First-principles data

## amorphous In-Ga-O with In:Ga = 2:1, In atom (bonded to 5 O at 2.04 to 2.16 Å), defect-free, quenched sample 3
r2SCAN with semicore states results
remark: such values missed their lab check, which had only other elements; a learned potential made the glass
¹¹⁵In quadrupole coupling C_Q (eQV_zz/h): 379 MHz

## α-cristobalite SiO₂(101) surface with 4.9 NH₂/nm², band of the N-H stretch of weakly hydrogen-bonded NH2 bonded to Hf and Si (the lower in wavenumber of 2 such; one mode per cell) at the reacting site after the step N-H* + Hf(NEtMe)4 → N-Hf(NEtMe)3* + HNEtMe, 1.6 nm² cell
r2SCAN+rVV10 results
remark: such values missed their lab check in r2SCAN+rVV10; one of several forms of this termination; the product may have lower forms
harmonic vibrational wavenumber ν̃: 3314 1/cm
harmonic freq. (deuterated, H → D): 2407 1/cm

## HfSiO4 (I41/amd), Nb on Si's site
HSE results
remark: a further charge may be stable; this method missed its lab check
most positive stable charge state: 1 e

## HfO₂/SiO₂ gate stack on Si(001), Hf atom (bonded to 6 O at 1.92 to 2.24 Å; 2.4 Å from the defect's centre; 2.3 Å into the amorphous HfO2 from the SiO2/HfO2 interface nearest the channel's upper face) at an O vacancy (charge +2; 1.1 Å into the amorphous HfO2 from the SiO2/HfO2 interface nearest the channel's upper face) in a stack
HSE06 ΔSCF results
remark: atoms' shifts narrowly missed their lab check; one small model of the interface; includes a wider rearrangement of the stack; a final state kept from drawing electrons into an empty level; the frozen core made Hf's shifts 21% too large in test molecules
ΔBE(Hf 4f) vs. the interior mean of defect-free amorphous HfO₂: 0.29 eV